* SiHBr⁺ + Br + 2e⁻ channel in electron ionization of gaseous SiHBr2: ωB97M-V//ωB97X-D3(BJ) (remark: not checked against measurements) thermodynamic threshold energy at 0 K 11.48 eV
* reaction in which gaseous Ir(acac)(CO)2 and BH3 swap ligands to produce gaseous IrH(CO)2 and BH2OC(CH3)(CHC(CH3)(O)), acac: acetylacetonate: transition-state theory with Eckart tunneling on PBE0-D3(BJ)//ωB97X-D3(BJ) (remark: not checked against measurements; overstated, as the saddle lies below the reactants) log₁₀ of the rate coefficient in cm³ molecule⁻¹ s⁻¹ at 100 °C in the high-pressure limit -10.3, log₁₀ of the rate coefficient in cm³ molecule⁻¹ s⁻¹ at 200 °C in the high-pressure limit -10.9, log₁₀ of the rate coefficient in cm³ molecule⁻¹ s⁻¹ at 300 °C in the high-pressure limit -11.3, log₁₀ of the rate coefficient in cm³ molecule⁻¹ s⁻¹ at 400 °C in the high-pressure limit -11.5
* GaAs (space group F-43m, no. 216), Ga_As at the As core of the 30° Shockley partial dislocation, Burgers vector 1/6⟨112⟩, line along ⟨110⟩, glide plane (111), core structure: glide set, with its core atoms paired along the line, one defect per 16.0 Å of line: r²SCAN (remark: this method missed its lab check in Si) segregation energy to the dislocation for charge state 0, sign chosen so that positive means attraction 1.25 eV
* wurtzite CdSe (space group P63mc, no. 186), interstitial Co atom (Co_i): HSE06 (remark: a lower state may be missing; spin-orbit coupling matters here, and is left out; less sure for a partly filled d or f shell; this method missed its lab check) ε(2+/+) − E_v 0.73 eV, E_c − ε(2+/+) 0.85 eV
* α-cristobalite SiO2(101) with 4.9 single silanols per nm², band of the rock of CH3 bonded to C (2 modes per cell) at the reacting site after the step O-H* + Ru(EtCp)(dmpd) → O-Ru(EtCp)* + Hdmpd (dmpd = 2,4-dimethylpentadienyl), 1.6 nm² cell: PBEsol (remark: not checked against measurements; the product may have lower forms; rough, from few k-points) infrared intensity per cell, sum of the two in-plane polarizations 9.3 km/mol
* In-Ga-Zn oxide (amorphous, 4:2:3 metal atomic ratio), O atom (bonded to 1 In and 2 Ga at 1.84 to 2.31 Å), defect-free, quenched sample 2: r²SCAN (remark: such values missed their lab check; a learned potential made the glass) ¹⁷O quadrupole coupling C_Q (eQV_zz/h) 5.76 MHz, η (EFG) 0.66
* In-Ga-Zn oxide (amorphous, 2:3:1 metal atomic ratio), O atom (bonded to 2 In and 2 Ga; 2.58 Å from the defect) at interstitial H (charge -1; as H on metal; nearest metals In at 1.8 Å, Ga at 1.8 Å, Zn at 2.8 Å, Ga at 3.0 Å and In at 3.1 Å): HSE06 on r2SCAN geometries (remark: such values missed their lab check; a learned potential made the glass; usually not the lowest form at this charge) ¹⁷O quadrupole coupling C_Q (eQV_zz/h) 4.87 MHz
* bare Mo(110), bis(tert-butylimido)bis(dimethylamido)molybdenum adsorbed on a full inhibitor layer of bis(dimethylamino)dimethylsilane (bound by SiMe2(NMe2)2 → SiC6H17N2* + ½ H2; 2.0 per nm²), 1.54 nm² cell, gas at 10 Pa: transition-state theory on r2SCAN+rVV10 (remark: not checked against measurements; with estimated vibrations) log10 of the equilibrium fractional coverage by the intact molecule at 250 °C, ignoring reactions -9.3